Computed values

MgAgCu2 (I4/mmm)
functional: hybrid DFT (HSE06)
remark: doubtful: it includes the strain energy of another functional's geometry
energy of formation: -0.06 eV per atom

PdNb2Se2S4 (C2/m)
functional: r2SCAN+D3(BJ)
energy of formation: -0.97 eV per atom

CoPt3 (Pm-3m), rhodium replacing cobalt, 1/8 substitution
functional: HSE12s
remark: doubtful
net spin moment of the cell: 29.02 μB

BaYb2NiO5 (Immm)
functional: DFT (r2SCAN)
density of states within about 0.2 eV of the Fermi level: 0.539 states/eV per atom
largest spin moment on one atom: 1.372 μB

MgCd3Hg3S7 (P1), Cu substituting for Cd (site 1 of 3), 1 in 6
functional: hybrid DFT (HSE06)
calculated gap between filled and empty levels: 0.000 eV

Sc3RhGaAl2SnGe (Pm)
functional: rev-vdW-DF2
density of states within about 0.4 eV of the Fermi level: 0.372 states/eV per atom

NiAl2O4 (I41/amd), silicon replacing oxygen, 1/16 substitution
functional: DFT (PBEsol)
substitution energy: 5.28 eV

Ga5AlN6 (C222), neutral nitrogen interstitial, cell size N_atoms = 24
functional: DFT-LDA
net spin moment of the cell: 1 μB
largest spin moment on one atom: 0.234 μB

UPTe (I4/mmm), arsenic replacing phosphorus, 1/10 substitution
functional: BEEF-vdW
density of states within about 0.4 eV of the Fermi level: 1.695 states/eV per atom
spin polarisation near the Fermi level: 74.48 %
net spin moment of the cell: 17.73 μB
largest spin moment on one atom: 1.834 μB

MnIr2Al4 (R-3m), (0001) surface, d_slab = 13.4 Å
functional: DFT (r2SCAN)
surface energy: 1.79 J/m²

Sn3PS4F3 (R3), neutral hydrogen at an interstitial site, relative to the pure elements, supercell of 33 atoms
functional: DFT (r2SCAN)
remark: doubtful: it includes the strain energy of another functional's geometry
defect formation energy: 0.76 eV

SrCu3Ge2 (C2/m), (110) surface, 11.6 Å film
functional: vdW-DF3-opt2
work function: 3.67 eV

TaOI2 (C2/m), 2D form, 1 ML
functional: HSE06+D3
remark: doubtful
hole mass (harmonic mean over directions): 1.353 m_e

CoCu3Al (I4mm), (110) surface, d_slab = 3.8 Å
functional: DFT-LDA
remark: doubtful: it includes the strain energy of another functional's geometry
surface energy: 1.84 J/m²

ordered Hf0.5Zr0.5B2 (P6/mmm), (11-20) surface, d_slab = 6.3 Å
functional: BEEF-vdW
work function: 4.38 eV

CdHgGeSiP4 (I-4)
functional: DFT (r2SCAN)
bulk modulus: 79 GPa